First-principles data

N on O's site with added H near the interface of amorphous Al2O3 on bixbyite In2O3(001), 0.1 Å into the bixbyite In2O3 from interface 1 | HISS (remark: one site in one model; includes a wider rearrangement of the stack; the passivant doesn't stay bonded at the defect; not checked against measurements) | detachment energy of hydrogen as a free atom, with the charge state staying at +3: 3.76 eV | detachment energy of hydrogen as a free atom, with the charge state staying at +2: 3.71 eV | detachment energy of hydrogen as a free atom, with the charge state staying at +1: 4.42 eV | binding energy EB of H (free-atom reference, εF = E_VBM of cubic bixbyite In₂O₃, positive for exothermic binding): 5.48 eV
N dangling bond (backed by three Ga) with added H near the interface of SiO2 on the polar faces of Al0.25Ga0.75N, 1.1 Å into the Al0.25Ga0.75N from interface 2, the N face, (000-1), of Al0.25Ga0.75N against SiO2 | HSE06 hybrid DFT (remark: one site in one model; a lower structure may be missing; not checked against measurements) | detachment energy of hydrogen as a free atom, with the charge state staying at 0: 4.64 eV | binding energy with respect to free atomic hydrogen for a mid-gap Fermi level in Al₀.₂₅Ga₀.₇₅N (positive means favourable): 4.64 eV | H removal energy referenced to the free atom at EF = Ev + Eg of Al₀.₂₅Ga₀.₇₅N (positive if bound): 2.91 eV
B on Si's site with added H near the interface of HfO2/SiO2 on Si0.75Ge0.25(001) strained to Si, 3.1 Å into the Si0.75Ge0.25 from interface 1, the upper (001) face of Si0.75Ge0.25 against SiO2 | HISS (remark: one site in one model; not checked against measurements) | detachment energy of hydrogen as a free atom, with the charge state staying at -1: 1.24 eV | binding energy (BE) relative to gas-phase atomic H (EF − E_VBM = 0 in Si₀.₇₅Ge₀.₂₅, positive means bound): 2.46 eV | binding energy with respect to free atomic hydrogen for a mid-gap Fermi level in Si₀.₇₅Ge₀.₂₅ (positive means favourable): 1.87 eV | H removal energy referenced to the free atom at EF = Ev + Eg of Si₀.₇₅Ge₀.₂₅ (positive if bound): 1.28 eV
Si2N2O on Si(001), Si dangling bond (backed by three Si, a centre of the Pb family) with added H near the interface, 0.9 Å into the Si from interface 1 | HSE06 hybrid DFT (remark: one site in one model; a lower structure may be missing; this method missed its lab check) | detachment energy of hydrogen as a free atom, with the charge state staying at 0: 3.23 eV | dissociation energy to release a free H atom with the Fermi level at the VBM of Si (positive if bound): 3.10 eV | energy gained on binding a free hydrogen atom when the Fermi level lies at silicon mid-gap: 3.23 eV | binding energy referenced to a single H atom in vacuum (n-type limit with EF at the Si CBM, positive for exothermic binding): 3.21 eV
near-interface Si dangling bond (three Si–C back bonds) in SiO₂/4H-SiC(112̄0) after H addition, 0.8 Å into the 4H-SiC from interface 1 | HISS (remark: one site in one model; a lower structure may be missing; the same calculation in HSE06 missed its lab check) | detachment energy of hydrogen as a free atom, with the charge state staying at +1: 2.14 eV | detachment energy of hydrogen as a free atom, with the charge state staying at 0: 3.95 eV | energy gained on binding a free H atom with the Fermi level at the top of the 4H-SiC valence band: 2.14 eV | Eb vs. free H atom (EF = Ev + Eg/2 in 4H-SiC, > 0 if bound): 3.94 eV | binding energy with respect to free atomic hydrogen for a Fermi level at the 4H-SiC conduction-band edge (positive means favourable): 3.61 eV
Hf substituting for Ga, with H added, near the a-Al₂O₃/a-InGa₃Zn₂O₈ interface, 2.2 Å into the amorphous InGa3Zn2O8 from interface 1 | HISS (remark: one site in one model; not checked against measurements) | binding energy of H relative to a free H atom (positive if bound), Fermi level at the VBM of amorphous InGa₃Zn₂O₈: 6.02 eV | H binding energy with EF at midgap of a-InGa₃Zn₂O₈ (free-atom reference, positive = bound): 4.11 eV | binding energy Eb referenced to an isolated H atom, positive for a bound state, for the Fermi level at the conduction band minimum of amorphous InGa₃Zn₂O₈: 2.20 eV
N-for-O substitution with extra H near the interface of a-SiO₂ capping a-InGaZnO₄ (model 2), 1.5 Å into the amorphous InGaZnO4 from interface 1 | r2SCAN meta-GGA (remark: one site in one model; an unsure charge correction; the passivant doesn't stay bonded at the defect; includes a wider rearrangement of the stack; its depth differs with its charge; not checked against measurements) | detachment energy of hydrogen as a free atom, with the charge state staying at +3: 4.78 eV
Cu substituting for Ga, with H added, near the a-Al₂O₃/a-InGaZnO₄ interface, 1.9 Å into the amorphous InGaZnO4 from interface 1 | r2SCAN meta-GGA (remark: one site in one model; includes a wider rearrangement of the stack; its depth differs with its charge; not checked against measurements) | detachment energy of hydrogen as a free atom, with the charge state staying at +2: 3.31 eV | detachment energy of hydrogen as a free atom, with the charge state staying at +1: 5.00 eV | binding energy of H relative to a free H atom (positive if bound), Fermi level at the VBM of amorphous InGaZnO₄: 4.04 eV
W on In's site with added H near the interface of amorphous Al2O3 on amorphous In3GaZn2O8, 2.5 Å into the amorphous In3GaZn2O8 from interface 1 | HSE06 hybrid DFT (remark: one site in one model; not checked against measurements) | detachment energy of hydrogen as a free atom, with the charge state staying at +3: 2.34 eV
N dangling bond (backed by two Si) with added H near the interface of SiO2 on Si3N4, 3.7 Å into the amorphous Si3N4 from interface 2 | HISS (remark: one site in one model; a lower structure may be missing; not checked against measurements) | detachment energy of hydrogen as a free atom, with the charge state staying at 0: 5.15 eV | H binding energy with EF at midgap of a-Si₃N₄ (free-atom reference, positive = bound): 4.14 eV | binding energy Eb referenced to an isolated H atom, positive for a bound state, for the Fermi level at the conduction band minimum of amorphous Si₃N₄: 1.50 eV
missing O atom with H added, near the boundary of amorphous HfO₂ on amorphous In₂O₃, 0.6 Å into the amorphous In2O3 from interface 1 | HISS (remark: one site in one model; the passivant doesn't stay bonded at the defect; includes a wider rearrangement of the stack; not checked against measurements) | binding energy Eb referenced to an isolated H atom, positive for a bound state, for the Fermi level at the conduction band minimum of amorphous In₂O₃: 4.22 eV
Al substituting for In, with H added, near the a-HfO₂/a-In₃GaZn₂O₈ interface, 6.9 Å into the amorphous In3GaZn2O8 from interface 1 | HISS (remark: one site in one model; includes a wider rearrangement of the stack; not checked against measurements) | binding energy of H relative to a free H atom (positive if bound), Fermi level at the VBM of amorphous In₃GaZn₂O₈: 6.17 eV | H binding energy with EF at midgap of a-In₃GaZn₂O₈ (free-atom reference, positive = bound): 4.58 eV | binding energy Eb referenced to an isolated H atom, positive for a bound state, for the Fermi level at the conduction band minimum of amorphous In₃GaZn₂O₈: 2.99 eV